Calculated properties

ScIn3Ga2As6 (space group Cm)
functional: PET-OMAD-S+D3(BJ) (machine-learned potential)
shear modulus (Hill average): 19.09 GPa
Young's modulus (Hill average): 51.77 GPa
Poisson's ratio (Hill average): 0.356
longitudinal speed of sound in a polycrystal: 4.003 km/s
transverse speed of sound in a polycrystal: 1.893 km/s
elastic Debye temperature: 215.7 K

CsTlPtCl₃Br₃ (space group R3m)
functional: PET-MAD-S 1.6 (machine-learned potential)
shear modulus (Hill average): 5.63 GPa
Young's modulus (Hill average): 14.91 GPa
elastic constant C11: 24.88 GPa
elastic constant C12: 9.98 GPa
elastic constant C13: 9.63 GPa
elastic constant C33: 19.74 GPa